Calculated properties

Calculations on the (100) facet of Na6MgBr8 (space group Fm-3m) with r²SCAN yield an E_surf of 0.2 J m⁻².
With r2SCAN+rVV10, we obtain for the (101) surface of AgAlSnSe4 (space group I-4) an E_surf of 0.6 J m⁻².